DFT results

We ran r²SCAN on RhSb (space group Pnma) and found that its absorption cross section per unit volume of a small sphere in water from 400 to 700 nm is 13 μm²/μm³ and its absorption cross section per unit volume of a small sphere in water from 700 to 1350 nm is 5.1 μm²/μm³. We ran r²SCAN on Hf3Pd12Zr (space group P4/mmm) and found that its absorption cross section per unit volume of a small sphere in water from 400 to 700 nm is 6.0 μm²/μm³ and its absorption cross section per unit volume of a small sphere in water from 700 to 1350 nm is 1.5 μm²/μm³. We ran r²SCAN on La2PPd4Si3 (space group P4mm) and found that its absorption cross section per unit volume of a small sphere in water from 400 to 700 nm is 21 μm²/μm³ and its absorption cross section per unit volume of a small sphere in water from 700 to 1350 nm is 8.3 μm²/μm³. We ran r²SCAN on Pd4RhY (space group Cmmm) and found that its absorption cross section per unit volume of a small sphere in water from 400 to 700 nm is 16 μm²/μm³ and its absorption cross section per unit volume of a small sphere in water from 700 to 1350 nm is 4.1 μm²/μm³. When Ag2AuZn3 (space group Fmmm) is calculated with r²SCAN, the absorption cross section per unit volume of a small sphere in water from 400 to 700 nm is 16 μm²/μm³ and the absorption cross section per unit volume of a small sphere in water from 700 to 1350 nm is 2.3 μm²/μm³. When As3Ru2 (space group C2/m) is calculated with r²SCAN, the absorption cross section per unit volume of a small sphere in water from 400 to 700 nm is 9.0 μm²/μm³ and the absorption cross section per unit volume of a small sphere in water from 700 to 1350 nm is 3.9 μm²/μm³. When Cu8YZn3 (space group P3m1) is calculated with r²SCAN, the absorption cross section per unit volume of a small sphere in water from 400 to 700 nm is 18 μm²/μm³ and the absorption cross section per unit volume of a small sphere in water from 700 to 1350 nm is 3.1 μm²/μm³. We ran r²SCAN on Ti5Ni3 (space group I4/mcm) and found that its absorption cross section per unit volume of a small sphere in water from 400 to 700 nm is 13 μm²/μm³ and its absorption cross section per unit volume of a small sphere in water from 700 to 1350 nm is 4.8 μm²/μm³.